First-principles data

| compound | symmetry | case | functional | Bader charge of As (one atom 4.4 Å from the defect's centre, the higher in value of 2 sorts there) [e] | Bader charge of Ga (mean over 2 atoms 5.2 Å from the defect's centre) [e] | Bader charge of Ga (mean over 2 atoms 5.4 Å from the defect's centre) [e] | Bader charge of Ga (one atom 5.9 Å from the defect's centre) [e] |
|---|---|---|---|---|---|---|---|
| zinc-blende GaAs | F-43m | As on Ga's site next to Mg on Ga's site, charge -1 | DFT-r2SCAN | -0.57 | 0.66 | 0.67 | 0.66 |